First-principles data

| Crystal | Space group | System | Method | Remark | Result |
|---|---|---|---|---|---|
| WSi<sub>2</sub> | - | [1-11] step on the (110) surface, C11b structure, unreconstructed single-layer step on the vicinal (4 3 -1) surface, 13.7 Å terraces, second-lowest-energy edge termination (PBEsol, midway chemical potentials), least-coordinated atom Si with 5 neighbours, 1 excess Si atom per period relative to bulk plus terraces, for the Si atom with 5 neighbours within 3.13 Å | PBEsol | - | outward displacement from the bulk position normal to the vicinal surface 0.14 Å; average bond length change relative to bulk 1.4 % |
| cubic ordered ZnSe<sub>0.25</sub>S<sub>0.75</sub> | No. 215 | iron dopant on a zinc site, ordered alloy | DD-RSH-CAM | less sure for a partly filled d or f shell; this method missed its lab check | donor level (0/+) above E<sub>v</sub> 1.01 eV; donor level (0/+) below E<sub>c</sub> 2.70 eV |